| Compound | Space group | Case | Functional | Remark | Result |
|---|---|---|---|---|---|
| amorphous In-Ga-O with In:Ga = 1:5 | - | In atom (bonded to 6 O; 3.67 Å from the defect) at an O vacancy holding two H (charge 0; as two H on metals; the missing O was bonded to 3 Ga; nearest metals Ga at 2.0 Å, Ga at 2.1 Å, Ga at 2.5 Å, Ga at 3.4 Å and In at 3.5 Å) | r2SCAN | not checked against measurements; a learned potential made the glass; with the core hole its sign may differ | initial-state In 1s binding-energy shift (relative to its element's mean in the defect-free film) 0.04 eV; initial-state In 1s binding-energy shift (relative to the same atom without the defect) -0.02 eV |
| interstitial O at the (112)[1-10] symmetric tilt grain boundary in C11b MoSi2 | - | GB solute coverage = 1.22 atoms nm⁻² | PBEsol | not checked against measurements | segregation energy from the same sort of site in bulk MoSi2 (negative if bound) (most stable site) -1.81 eV |
| manganese-doped GaAs (F-43m) with a dopant concentration of 6.9×10²⁰ atoms/cm³ (3.12% of the gallium replaced) | - | periodic dopant array, charge state q = 0, cell fixed to the undoped r2SCAN lattice, local symmetry -43m, no SOC | LAK on r2SCAN geometries | not checked against measurements; one dopant per cell can't show mixed charge states | number of free holes per dopant 1 |
| elementary step cyclo[C(CH3)(SiCl2)CHCHCHCH]* → (MeCp)* + SiCl2* on Si-terminated (210) HfSi in the b < c < a axis convention | - | - | r2SCAN+rVV10//rev-vdW-DF2 | not checked against measurements | reaction energy (each species adsorbed separately) -0.52 eV |
| H diffusion in bulk Rh | - | - | RPBE+D4 | the same calculation in r2SCAN missed its lab check | activation energy including any defect formation 0.50 eV |
| Hf0.5Zr0.5O2 (polar orthorhombic Pca2₁) doped with K on 6.25% of the cation sublattice and charge-balanced by vacancies on 4.69% of O sites | - | at zero stress, single quasirandom Hf15Zr15K2O61 supercell without domain walls, tensor axes: 1 long axis, 3 along P (P = 0 in fluorite) | r2SCAN+rVV10 | a more distorted form of the stress-free polar phase is lower | clamped-ion piezoelectric constant e33 0.51 C/m²; internal-strain part of the piezoelectric constant e33 -1.70 C/m²; clamped-ion elastic constant C33 399 GPa |
| hafnium zirconate | Pc, #7 | complex of a substitutional Y impurity at the Hf site and a substitutional Ga impurity at the Hf site, polar orthorhombic phase, Hf and Zr in alternate (001) planes, charge -1, spin 1/2, about C1 symmetry, nucleus: Y with 7 O at 2.15 to 2.52 Å, part of the defect, 2.52 Å from the atom with the most spin | PBEsol on HSE06 geometries | a lower, rearranged state exists; the isotropic part lacks core polarization | isotropic ⁸⁹Y hyperfine coupling a 0.51 MHz; axial ⁸⁹Y hyperfine coupling b (A∥ = a + 2b) -1.14 MHz |
| ScF3(100) at its fivefold site | - | reaction Sc(NMe3)* + 3 F* → Sc vacancy + ScF3(NMe3)(g) at a top Sc atom (originally bonded to 5 F), 1.62 nm² cell | rev-vdW-DF2//r2SCAN+rVV10 | not checked against measurements; includes a rearrangement of the surface; the vacancy's form may be peculiar to r2SCAN+rVV10 | desorption energy of the etch product 4.97 eV |
| amorphous In-Ga-O with In:Ga = 1:2 | - | Ga atom (bonded to 4 O at 1.86 to 1.91 Å), pristine, quenched model 7 | LAK on r2SCAN geometries | such values missed their lab check; a learned potential made the glass; the sign means little, as η is near 1 | quadrupole coupling C_Q of ⁷¹Ga 16.0 MHz |
| sapphire (aluminium oxide) | - | complex of an O-site vacancy and a substitutional Zn impurity at the Al site, lowest-energy structure taken separately for each charge | r2SCAN | not checked against measurements | transition level above valence band (0/-1) 3.18 eV; pressure coefficient of the transition level's height above the valence band (0/-1) -3 meV/GPa; pressure coefficient of the transition level's depth below the conduction band (0/-1) 52 meV/GPa |
| surface reaction MoO2Br2* + SiH3* ⟶ MoO2Br* + SiH3Br* on the Si-terminated Mo5Si3(110) slab | - | - | RPBE//rev-vdW-DF2 | this method puts whole depositions too far uphill | reaction energy (each species adsorbed separately) 0.05 eV |
| gaseous AlMe(dmae) | - | name: (2-dimethylaminoethoxo)(methyl)aluminium | G0W0@ωB97X-D3(BJ)//ωB97X-D3(BJ) | not checked against measurements | binding energy of occupied level 19 (counted from the highest, with levels of like energy grouped) 19.8 eV; binding energy of occupied level 20 (counted from the highest, with levels of like energy grouped) 21.2 eV; binding energy of occupied level 21 (counted from the highest, with levels of like energy grouped) 21.6 eV; binding energy of occupied level 22 (counted from the highest, with levels of like energy grouped) 23.9 eV; binding energy of occupied level 23 (counted from the highest, with levels of like energy grouped) 24.2 eV; binding energy of occupied level 24 (counted from the highest, with levels of like energy grouped) 29.3 eV |
| SiO2 on Si(001), model 3 | - | Si dangling bond (backed by three Si, a centre of the Pb family) with added OH near the interface, z = 0.9 Å into Si, with z = 0 at interface 1 | HSE06 | one site in one model; the site was built around H, so may be tight; a lower structure may be missing; the passivant also bonds to other atoms; its rebonding leaves an atom further out short of a bond; its depth differs with its charge; not checked against measurements | binding energy (positive if bound) relative to a free OH radical (charge +1 before and after) 3.76 eV |
| pristine W(100) | - | one impact of a neutral 25 eV He atom, θ = 0°, trajectory passing 1.81 Å from one outermost W and 1.89 Å from a second outermost W, substrate at 0 K, snapshot at the projectile's peak force | r2SCAN | not checked against measurements; one trajectory, not a mean | potential energy (relative to the slab at rest and the projectile far away) 23.57 eV |
| interstitial O near the interface of Al2O3 on cation-terminated In0.5Ga0.5As(001) | - | 9.0 Å into the In0.5Ga0.5As from interface 2, the lower cation-terminated (001) face of In0.5Ga0.5As against Al2O3, bonded to 1 As + 1 Ga at charge 0, bonded to 2 Ga + 2 In at charge -2, Fermi level at the VBM of In0.5Ga0.5As, against O2 molecules | HISS | one site in one model; its depth differs with its charge; not checked against measurements | formation energy (charge -2) 1.51 eV |
| monoclinic hafnium dioxide | P21/c, #14 | complex of a substitutional Sn impurity at the Hf site and a substitutional Sc impurity at the Hf site, charge 0, spin 1/2, about C1 symmetry, nucleus: Hf with 7 O at 2.03 to 2.21 Å, 2.14 Å from the atom with the most spin | PBEsol on HSE06 geometries | - | net spin on the atom (in its Voronoi cell) -0.010 electrons |
| CH3 on the (100) surface of iridium | - | - | rev-vdW-DF2 | - | zero-point energy change on adsorption 0.11 eV; net Bader charge on the adsorbate -0.12 e; work function change on adsorption (one adsorbate per 1.19 nm²) -0.35 eV; highest harmonic wavenumber of the adsorbate 3043 cm-1 |
| zinc-blende GaAs | F-43m | O on As's site next to interstitial H, net spin 0 μB at charge +2 and 1 μB at charge +1 | r2SCAN + one-dimensional multiphonon theory with HSE06 coupling | one charge is never the lowest (negative U); one vibration describes it poorly; such values missed their lab check badly, and real capture can be far faster | direct multiphonon capture cross-section at 300 K (hole capture at charge +1) 2.1e-16 cm² |
| amorphous In2O3 | - | reaction In-O + H2 → In-H + H-O of one molecule with one In-O bond, at one 2.23 Å bond picked as typical, with the attacked In bonded to 6 O, and the leaving O to 4 In at angles of 101°, 103° and 114° to the bond | r2SCAN+rVV10 | not checked against measurements; a learned potential made the glass; other bonds change too; the search is unsure in glasses with a metal | energy of the molecule beside the bond before it reacts (relative to the free gas and the empty glass) 1.19 eV |
| tetragonal tungsten silicide | I4/mmm, #139 | bound F–vacancy pair, with the vacancy on the Si site, | r2SCAN | not checked against measurements | log10 of the vacancies per host atom needed to trap half of the F (100 °C) -58.0; log10 of the vacancies per host atom needed to trap half of the F (400 °C) -32.2; log10 of the vacancies per host atom needed to trap half of the F (800 °C) -20.3 |
| amorphous oxide with a metal composition of In:Ga:Zn = 1:3:6 | - | O atom (bonded to 1 Ga and 3 Zn; 3.33 Å from the defect) at an O vacancy holding one H (charge +1; as H on metal; the missing O was bonded to 2 Ga and 2 Zn; nearest metals Zn at 1.8 Å, Ga at 1.9 Å, Ga at 2.4 Å, Zn at 2.4 Å and Ga at 3.5 Å) | HSE06 on r2SCAN geometries | such values missed their lab check; a learned potential made the glass | quadrupole coupling C_Q of ¹⁷O -2.68 MHz |
| CoSi2(111) without adsorbates, its outer trilayer consisting of one Co plane between two Si planes | - | C atom (bonded to 3 H and N; one of 8 alike) of intact adsorbed Zr(NMe2)4, surface concentration Γ = 0.91 nm⁻² | RPBE ΔSCF on r2SCAN+rVV10 geometries | not checked against measurements | core-level C 1s binding-energy shift (relative to C bonded to 3 H and N in gaseous Zr(NMe2)4, a mean over 8 such atoms, after adding the adsorbate-free surface's work function) -0.34 eV |
| product complex of the gas-phase abstraction SiH(N(CH3)2)3 + O → Si(N(CH3)2)3 + OH | - | triplet electronic state | PW6B95-D3(BJ)//ωB97X-D3(BJ) | not checked against measurements | enthalpy at 298 K relative to the separated reactants -59.4 kJ/mol |
| O vacancy plus added NH near the interface between amorphous HfO2 and the amorphous In2O3 beneath it | - | 2.4 Å deep in a-In2O3, measured from interface 1 | r2SCAN | one site in one model; a metastable level in HSE06; the glass itself may hold the carrier; the passivant doesn't stay bonded at the defect; the defect moves or rebonds away from this site; includes a wider rearrangement of the stack; the same calculation in HSE06 missed its lab check | transition level above valence band of amorphous In2O3 (+5/+4) 0.73 eV |
| Si(100)-(2×1), with one H on each dimer atom | - | reaction Si-H* + Cu(acac)2 → Si-Cu(acac)* + Hacac (ligand exchange on a hydrogen-ended surface), 1.18 nm² cell | r2SCAN+rVV10 | not checked against measurements; crowded by its periodic images | activation barrier (from the adsorbed state) 1.24 eV; transition-state energy (relative to the separated reactants) 0.56 eV; reverse barrier (from the adsorbed products) 0.87 eV; overall barrier (largest rise from any state to a later one, desorption included) 1.24 eV |
| interfacial diffusion of Mn at the Ru(0001)/TiN(111) coincidence interface with Ti-terminated TiN | - | 16:13 coincidence cell, rotation angle 13.9°, TiN strained by 0.3% and 0.3% | PBEsol | the same calculation in r2SCAN missed its lab check; an idealized interface | segregation energy from its most stable site in bulk Ru (negative if bound) -0.09 eV |
| Re6/Cu(111) | - | lowest total energy among the structures sampled, no cluster-surface reaction | PBEsol | the same calculation in r2SCAN+rVV10 missed its lab check; a larger cell may hold a lower, longer shape | binding energy per atom against isolated adatoms (positive if bound) 3.05 eV; energy to detach one atom as an isolated adatom 3.63 eV; energy per atom relative to the bulk metal 2.41 eV; binding energy per atom against free atoms (positive if bound) 6.38 eV; energy to split into adsorbed clusters of 4 and 2 atoms 3.38 eV; energy to split into adsorbed clusters of 3 and 3 atoms 4.19 eV |
| amorphous oxide with a metal composition of In:Ga:Zn = 5:1:6 | - | In atom (bonded to 6 O; 2.72 Å from the defect) at interstitial H (charge +1; as a hydroxyl; nearest metals Zn at 2.4 Å, In at 2.5 Å, In at 2.6 Å, In at 2.7 Å and In at 3.0 Å) | r2SCAN | not checked against measurements; a learned potential made the glass; the structure isn't a minimum in HSE06; without the cell's charged background, about 0.2 eV higher per unit of positive charge; with the core hole its sign may differ | initial-state In 1s binding-energy shift (relative to its element's mean in the defect-free film) -0.21 eV; initial-state In 1s binding-energy shift (relative to the same atom without the defect) 0.20 eV |
| w-aluminium nitride | - | substitutional Re impurity at the Al site, net spin moment: 0 μB for charge 0, 1 μB for charge -1, metastable defect configuration for charge -1 | r2SCAN | such barriers missed their lab check, and real ones can be far lower | classical capture barrier from the configuration-coordinate curves (electron capture at charge 0) 0.01 eV; Marcus capture barrier (electron capture at charge 0) 0.01 eV |
| vacant O site near the boundary between Al2SiO5 and GaN(0001) | - | 3.3 Å from interface 2 into the amorphous Al2SiO5, N-polar (000-1) GaN/Al2SiO5 interface, site with 1 Al + 1 Si neighbours | HSE06 | one site in one model; one charge is only metastable; a nearby site is lower; a lower state of another sort isn't counted; includes a wider rearrangement of the stack; a lower structure may be missing; this method missed its lab check | transition level above valence band of GaN (+2/+1) 3.50 eV; transition level below conduction band of GaN (+2/+1) -0.29 eV; transition level above valence band of amorphous Al2SiO5 (+2/+1) 4.40 eV; transition level below conduction band of amorphous Al2SiO5 (+2/+1) 1.32 eV |
| Hf0.5Zr0.5O2 (polar orthorhombic Pca2₁) doped with Sr on 3.12% of the cation sublattice and charge-balanced by vacancies on 1.56% of O sites | - | (111) epitaxial film, biaxial strain of -1%, alloy modelled by one Zr16Hf15SrO63 SQS, spatially uniform switching where the spacer layers turn polar and the polar layers turn into spacers | r2SCAN+rVV10 | - | mean travel of the anions relative to the cations 0.545 Å; effective charge of an anion over its travel -1.96 e |
| amorphous Ga-Zn-O with Ga:Zn = 2:1 | - | O atom (neighbours Ga at 1.92 Å (which has 4 O), Ga at 1.98 Å (3 O), Ga at 2.03 Å (5 O), Zn at 2.18 Å (4 O); 2.8 Å from the defect) at interstitial H (charge -1; as H on metal; nearest metals Ga at 1.5 Å, Ga at 3.3 Å, Zn at 3.3 Å, Ga at 3.3 Å and Ga at 3.4 Å) | HSE06 ΔSCF on r2SCAN geometries | not checked against measurements; a learned potential made the glass; usually not the lowest form at this charge; includes a lasting rearrangement of the glass; without the cell's charged background, about 0.2 eV higher per unit of positive charge | core-level O 1s binding-energy shift (relative to its element's mean in the defect-free film) 0.76 eV |